Calculated properties

Task: estimate the DFT-PBEsol result for Cd1 Co2 Cu1 Fe2 Ga1 Ni1 [Pmm2] (superlattice period 1 + 1).
Answer: mean separation ⟨d⟩ between cadmium and its 12 closest neighbors 2.633 Å